{"formula": "CdCl2-type cadmium(II) bromide", "case": "P = 2 GPa", "xc": "r2SCAN+D3(BJ)", "calculated band gap [eV]": 3.33, "experiment": "CdBr2 (R-3m) at ambient pressure: band gap 4.5 eV"}